1. tetragonal intermetallic V₄Cr₃Fe in P4/mmm: r²SCAN spin-wave stiffness coefficient 4660 meV Å², exchange stiffness 26 pJ/m
2. monoclinic VMoAs₄ (vanadium molybdenum arsenide) in Cm: r²SCAN spin-wave stiffness coefficient 357 meV Å², exchange stiffness 1.0 pJ/m
3. Ba3Fe2TiO9 in P-3m1: r²SCAN spin-wave stiffness coefficient 164 meV Å², exchange stiffness 2.8 pJ/m